Ga vacancy near the interface of SiO₂ on polar Al₀.₂₅Ga₀.₇₅N, in Al₀.₂₅Ga₀.₇₅N, 1.2 Å from interface 2 (Al₀.₂₅Ga₀.₇₅N (0001̄), N face, against SiO₂), 4 N neighbours by r2SCAN meta-GGA (remark: one site in one model; a metastable level in HSE06; includes a wider rearrangement of the stack; not converged with the cell's size; the same calculation in HSE06 missed its lab check) => transition level above valence band of Al0.25Ga0.75N (+1/0) 1.39 eV